First-principles data

[TASK] Al1 Ga2 P3 [I-4m2, No. 119], biaxially strained by +2% in the (001) plane: calculated Eg (direct) = 2.234 eV
[r²SCAN] HfSiGe2O8 [C2/m]: calculated Eg (direct) = 3.165 eV
[HSE] Cu2ScAlS4 [I-42m]: calculated Eg (direct) = 2.813 eV, orientationally averaged effective hole mass (harmonic average) = 1.175 m0
[HSE] Al1 Ca2 O6 V1 [Fm-3m, No. 225]: calculated Eg (direct) = 2.632 eV
[HSEsol] ordered GaTe0.5S0.5 [P-3m1, No. 164], under +2.25% shear between [1-100] and [0001]: calculated Eg (direct) = 1.437 eV
[GW (G₀W₀@HSE06)] ordered AuBr0.5I0.5 [P-421m, No. 113], [110] axis strained uniaxially by +1%: calculated Eg (direct) = 2.843 eV
[HSE] La1 Sc1 Se3 [Pnma, No. 62]: calculated Eg (direct) = 2.256 eV, orientationally averaged effective hole mass (harmonic average) = 0.370 m0
[LDA] ordered MgAl0.5Ga1.5O4 [R-3m, No. 166]: calculated Eg (direct) = 3.567 eV